amorphous InGaZnO$_4$, O atom (bonded to 3 In and 1 Ga at 1.87 to 2.47 Å), pristine, quenched model 5 by DFT (r2SCAN) (remark: such values missed their lab check; a learned potential made the glass) => ¹⁷O quadrupolar coupling constant C_Q 2.92 MHz, η (EFG) 0.66